Simulation summary

C14H6Ag2N2O10U [P-1] was studied in r2SCAN+rVV10, where its C 2p orbital occupancy per atom equals 2.5, its mean energy of the filled carbon 2p states measured from the valence band edge equals -5.64 eV, its O 2p orbital occupancy per atom equals 4.6, its mean energy of the filled oxygen 2p states measured from the valence band edge equals -3.53 eV, its N 2p orbital occupancy per atom equals 3.5 and its mean energy of the filled nitrogen 2p states measured from the valence band edge equals -4.59 eV.
Within r²SCAN, Ga2Zn2Au2Mg [C2/m] is found to have a Ga 4p orbital occupancy per atom of 2.9 and a band center ε_4p − EF of occupied Ga states of -3.74 eV.